Calculated properties

crystal & space group & case & functional & remark & energy of the highest saddle above the substitutional guest [eV] \\
\hline
W & Pm-3n, No. 223 & interstitial Zn (Zn_{i}) diffusion & RPBE on r2SCAN geometries & the same calculation in r2SCAN missed its lab check & 5.83 \\